According to r2SCAN+rVV10, Cu2MgSnSe4 in I-42m (temperature: 300) has a c-axis κ$_{lat}$ at 300 K from first-principles Boltzmann transport (r²SCAN) of 4.11 W m⁻¹ K⁻¹. According to HSE06+D3, K$_4$BeAs$_2$ in R$\bar{3}$m, #166 has a ΔH$_f$ of -0.5 eV atom⁻¹. According to HSE, ScIn$_3$S$_6$ in R3, #146 has a HSE06 hole complexity factor of 3.4, a minimum effective mass of holes over all directions at the HSE06 level of 1.22 m_0, a HSE06 hole effective mass along the heaviest direction of 1.23 m_0, a smallest HSE06-calculated vertical energy distance from the hole band to the next band near the VB edge of 0.04 eV, an assured HSE06 complexity factor for holes of 3.4 and an assured DOS mass m$_d$* for holes from HSE06 of 2.75 m_0. According to r2SCAN+rVV10, SnHgAg2Te2S2 in C2, No. 5 has a ΔH$_f$ of -0.2 eV atom⁻¹. According to r2SCAN+rVV10, HfSBr in R3m, #160 (remark: the magnetic order is undecided) has a net magnetization of 0.3 μB per atom. According to r²SCAN, the (01$\bar{1}$5) surface plane of SrZr$_3$N$_4$ in R$\bar{3}$m, #166 has a workfunction of 2.9 eV. According to GGA-PBEsol, Ba$_5$Nb$_3$O$_{13}$ in P6$_3$/m, #176 has a cell volume per atom of 19 A^3/atom. As measured, WSi2 (I4/mmm) has a formation enthalpy of -94.1 kJ/mol (298 K). According to r²SCAN, C40 WSi$_2$ has a ΔH$_f$ of -0.2 eV atom⁻¹.